{"compound": "orthorhombic TaNb2", "space_group": "Cmcm", "method": "HSE06", "K0 [GPa]": 189}
{"compound": "monoclinic Pt8Pd3Au", "space_group": "C2/m", "method": "MACE-MPA-0 (machine-learned potential)", "K0 [GPa]": 211}
{"compound": "monoclinic Cs2Te5", "space_group": "C2/m", "method": "PBEsol", "K0 [GPa]": 18}
{"compound": "rhombohedral ZnAl4Sb4S", "space_group": "R3m", "method": "PET-OMat-S (machine-learned potential)", "K0 [GPa]": 49}
{"compound": "monoclinic Cu2GeO2", "space_group": "C2/c", "method": "PBEsol", "K0 [GPa]": 73}
{"compound": "cubic HfAuAl", "space_group": "F-43m", "method": "LDA", "K0 [GPa]": 144}
{"compound": "In3GaAl2Sb6", "space_group": "Cm", "method": "PBEsol", "K0 [GPa]": 47}
{"compound": "monoclinic Ag3C3N3TeS2", "space_group": "Cm", "method": "PET-MAD-S 1.6 (machine-learned potential)", "K0 [GPa]": 24}
{"compound": "tetragonal TaVPd2Al2", "space_group": "P-4m2", "method": "vdW-DF3-opt2", "K0 [GPa]": 150}
{"compound": "tetragonal Zn2Y6Ga3Si", "space_group": "I4mm", "method": "PBEsol", "K0 [GPa]": 72}
{"compound": "monoclinic BeCdHgZnS4", "space_group": "Pm", "method": "HSE06", "K0 [GPa]": 70}
{"compound": "orthorhombic Ni2CuAl", "space_group": "Pmmm", "method": "PBEsol", "K0 [GPa]": 184}
{"compound": "cubic BaPt4Mg", "space_group": "F-43m", "method": "PBEsol", "K0 [GPa]": 144}
{"compound": "Al4AsSb3", "space_group": "R3m", "method": "PBEsol", "K0 [GPa]": 57}
{"compound": "InAl2P2Sb", "space_group": "P3m1", "method": "PBEsol", "K0 [GPa]": 62}
{"compound": "LiBa2RuO6", "space_group": "Fm-3m", "method": "SOGGA", "K0 [GPa]": 100}
{"compound": "trigonal YScAg2Ge2", "space_group": "P3m1", "method": "PBEsol", "K0 [GPa]": 96}
{"compound": "monoclinic Ca2PdSn3", "space_group": "Cm", "method": "MACE-MPA-0 (machine-learned potential)", "K0 [GPa]": 48}
{"compound": "monoclinic Sr2Ga2Al2TeS7", "space_group": "Cm", "method": "PET-MAD-S 1.6 (machine-learned potential)", "K0 [GPa]": 36}
{"compound": "monoclinic Sr6In2GaSi3", "space_group": "C2", "method": "MACE-MPA-0 (machine-learned potential)", "K0 [GPa]": 35}
{"compound": "tetragonal Fe2Ni4MgHgN2", "space_group": "I4/mmm", "method": "PBEsol", "K0 [GPa]": 191}
{"compound": "orthorhombic ScIr2RhB2", "space_group": "Cmmm", "method": "PBEsol", "K0 [GPa]": 262}
{"compound": "tetragonal CuIn2BiSe2", "space_group": "I-4m2", "method": "PBEsol", "K0 [GPa]": 50}
{"compound": "monoclinic Ba2CaGeTe4", "space_group": "P2/m", "method": "PBEsol", "K0 [GPa]": 38}
{"compound": "tetragonal InAl2P3", "space_group": "I-4m2", "method": "PBEsol", "K0 [GPa]": 80}
{"compound": "orthorhombic Sc9Ni2Pd", "space_group": "Immm", "method": "PET-OMat-S (machine-learned potential)", "K0 [GPa]": 63}
{"compound": "Al6PSb5", "space_group": "Pmm2", "method": "PET-OMat-S (machine-learned potential)", "K0 [GPa]": 52}
{"compound": "tetragonal BaPbW2O8", "space_group": "I-4m2", "method": "PBEsol", "K0 [GPa]": 62}
{"compound": "Cu2MgSiO4", "space_group": "C2/m", "method": "PBE0", "K0 [GPa]": 159}
{"compound": "orthorhombic CsAuZnTe2", "space_group": "Cmme", "method": "HSE06", "K0 [GPa]": 16}
{"compound": "Zr4CN3", "space_group": "Cmmm", "method": "PET-OMAD-S (machine-learned potential)", "K0 [GPa]": 234}
{"compound": "rhombohedral Zr6AlN", "space_group": "R-3", "method": "MACE-MPA-0 (machine-learned potential)", "K0 [GPa]": 103}